Simulation summary

We ran LDA on Ga5AgS8 (F-43m) and found that its mean density of states in a window of roughly ±0.4 eV centred on EF is 0.204 states/eV per atom. When Fe3Pt2Pd (P4/mmm) is calculated with PBEsol, the mean density of states in a window of roughly ±0.4 eV centred on EF is 0.751 states/eV per atom, the DOS spin polarization near EF is -38.84 % and the largest local magnetic moment (spin contribution) is 2.934 Bohr magnetons. When Zr2Te4SeS (Pm) is calculated with rVV10 (remark: doubtful: this method may have relaxed the cell to another structure than the given one), the mean density of states in a window of roughly ±0.4 eV centred on EF is 0.267 states/eV per atom and the maximum phonon frequency at Γ (simulation cell) is 277.8 cm^-1. When BaYLi2 (P4/mmm) is calculated with r2SCAN+SOC, the mean density of states in a window of roughly ±0.4 eV centred on EF is 1.171 states/eV per atom. We ran rVV10 on HfTeSe (C2/m) and found that its mean density of states in a window of roughly ±0.4 eV centred on EF is 0.185 states/eV per atom and its mixing energy relative to HfSe2 and HfTe2 in the P-3m1 structure is 3.536 meV/atom. When La4Pb3GeO4 (I4mm) (in the unit cell of La4SnPb3O4) is calculated with PBEsol (remark: doubtful), the mean density of states in a window of roughly ±0.4 eV centred on EF is 0.331 states/eV per atom. We ran HSE06 on LaPtSb (Cmcm) and found that its mean density of states in a window of roughly ±0.4 eV centred on EF is 0.319 states/eV per atom. We ran AM05 on Mo3AsP2 (R32) and found that its mean density of states in a window of roughly ±0.4 eV centred on EF is 0.442 states/eV per atom. When La2NdYPd4 (Cm) is calculated with rVV10+U, the mean density of states in a window of roughly ±0.4 eV centred on EF is 0.742 states/eV per atom, the DOS spin polarization near EF is 2.57 % and the largest local magnetic moment (spin contribution) is 3.043 Bohr magnetons. We ran r2SCAN on Ca2ScAg3 (P4/mmm) and found that its mean density of states in a window of roughly ±0.4 eV centred on EF is 0.683 states/eV per atom. When PtPdSe4 (P-1) is calculated with r2SCAN, the mean density of states in a window of roughly ±0.4 eV centred on EF is 0.307 states/eV per atom. When WHf3Te8 (P-6m2) is calculated with rSCAN, the mean density of states in a window of roughly ±0.4 eV centred on EF is 0.270 states/eV per atom. When TaMo2C3 (P-6m2) is calculated with PBEsol+SOC, the mean density of states in a window of roughly ±0.4 eV centred on EF is 0.396 states/eV per atom. We ran BEEF-vdW on HfNb2N3 (P-6m2) and found that its mean density of states in a window of roughly ±0.4 eV centred on EF is 0.298 states/eV per atom. When Zr5TiSn2 (I4/mmm) is calculated with HISS, the mean density of states in a window of roughly ±0.4 eV centred on EF is 0.810 states/eV per atom. We ran PBEsol on W3VSi2C6 (P3m1) (at 10 gigapascals) and found that its mean density of states in a window of roughly ±0.4 eV centred on EF is 0.473 states/eV per atom. We ran r2SCAN on In7N3Sb4 (R3) (at 4 gigapascals) and found that its mean density of states in a window of roughly ±0.4 eV centred on EF is 0.191 states/eV per atom. When Mo3SnS7Se (P3m1) is calculated with LDA, the mean density of states in a window of roughly ±0.4 eV centred on EF is 0.098 states/eV per atom. When WAlS4 (C2/m) is calculated with PBEsol, the mean density of states in a window of roughly ±0.4 eV centred on EF is 0.192 states/eV per atom, the G_VRH is 49.61 GPa, the Young's modulus E in the Hill approximation is 118.8 GPa, the polycrystalline Poisson's ratio ν (Hill average) is 0.198, the aggregate compressional wave velocity VP is 4.978 km/s and the speed of sound (shear waves, polycrystal) is 3.056 km/s. When Co4HfNbSi4 (Cmmm) is calculated with PBEsol (remark: doubtful: it relaxed to a cell whose proportions differ from the given one's by over 8%), the mean density of states in a window of roughly ±0.4 eV centred on EF is 0.558 states/eV per atom, the G_VRH is 117.6 GPa, the Young's modulus E in the Hill approximation is 298.2 GPa, the maximum phonon frequency at Γ (simulation cell) is 549.9 cm^-1, the mixing energy relative to Co2HfSi2 and Co2NbSi2 in the I4/mmm structure is 1.707 meV/atom and the polycrystalline Poisson's ratio ν (Hill average) is 0.268. We ran vdW-DF-cx on AuAg2In (F222) and found that its mean density of states in a window of roughly ±0.4 eV centred on EF is 0.293 states/eV per atom. When Zr4Co4ZnAg (C2/m) is calculated with HSE06 (remark: doubtful: the cells may be in different spin or electronic states, so their differences needn't come from the stated change), the mean density of states in a window of roughly ±0.4 eV centred on EF is 0.595 states/eV per atom and the maximum phonon frequency at Γ (simulation cell) is 244.3 cm^-1. We ran HSE06 on TaSn3S5Se3 (Pm) (in the unit cell of VSn3S5Se3) and found that its mean density of states in a window of roughly ±0.4 eV centred on EF is 0.139 states/eV per atom. When Ga4Al2BSb7 (R3m) is calculated with PBEsol, the mean density of states in a window of roughly ±0.4 eV centred on EF is 0.060 states/eV per atom, the G_VRH is 31.87 GPa, the Young's modulus E in the Hill approximation is 80.41 GPa, the second-order elastic constant C11 is 100.3 GPa, the second-order elastic constant C12 is 34.90 GPa and the second-order elastic constant C13 is 29.49 GPa.